formula	symmetry	theory	magnetic moment [μ_B/atom]
ordered PbSe0.25S0.75	R-3m	r2SCAN+rVV10	0.0
P2TeO7	P1	DFT (r2SCAN)	0.0
U2H2Te	I4/mmm	DFT (PBE)	0.7
BiBO3	R3m	DFT (r2SCAN)	0.0